Simulation summary

MgScPt₄Si₂ (No. 38), neutral scandium antisite on the platinum site (Sc_Pt) (site 1 of 2), 24-site supercell, all Δμ = 0 relative to the elemental phases by PET-OMat-S (machine-learned potential) => energy of formation 0.96 eV
TiNb₅Mo₆ (No. 71), neutral niobium antisite on the molybdenum site (Nb_Mo) (next to 6 Nb and 2 Ti), 24-site supercell, all Δμ = 0 relative to the elemental phases by DFT-PBEsol => energy of formation 0.32 eV
TaNb₃VN₅ (No. 156), neutral niobium vacancy (Vac_Nb) (site 3 of 3), 40-site supercell, all Δμ = 0 relative to the elemental phases by DFT (r2SCAN) => energy of formation 4.00 eV
La₈As₃P₃N (No. 166), neutral lanthanum vacancy (V_La) (5-fold site), 30-site supercell, all Δμ = 0 relative to the elemental phases by hybrid DFT (HSE06) (remark: doubtful: it includes the strain energy of another functional's geometry) => energy of formation 3.33 eV
ordered GaSe₀.₇₅S₀.₂₅ (No. 187), neutral selenium vacancy (V_Se) (site 1 of 3), 48-site supercell, all Δμ = 0 relative to the elemental phases by SevenNet-0+D3(BJ) (machine-learned potential) => energy of formation 2.25 eV
SrMg6Al2 (P4/mmm), neutral B interstitial, 72-atom cell, from the pure elements by r2SCAN+rVV10 => energy of formation 1.02 eV
TiSnPt₂S₈ (No. 156), neutral platinum vacancy (V_Pt) (site 2 of 2), 36-site supercell, all Δμ = 0 relative to the elemental phases by hybrid DFT (HSE06) (remark: doubtful: it includes the strain energy of another functional's geometry) => energy of formation 6.04 eV
ordered CdSe₀.₅Te₀.₅ (No. 156), neutral cadmium vacancy (V_Cd) (next to 1 Se and 3 Te), 36-site supercell, all Δμ = 0 relative to the elemental phases by hybrid DFT (HSE06) (remark: doubtful: it includes the strain energy of another functional's geometry) => energy of formation 3.45 eV